DFT results

DFT-HSE06 run on ZrI₃ (P-62c) finished: calculated electronic band gap = 1.3 eV
r²SCAN+rVV10 run on RbCuF4 (Cmcm) finished: net magnetic moment μ = 0.0 μB/atom